{"compound": "orthorhombic SrGeSe2", "space_group": "Pmc21, No. 26", "method": "an optimally tuned hybrid with spin-orbit coupling", "theoretical band gap [eV]": 1.24}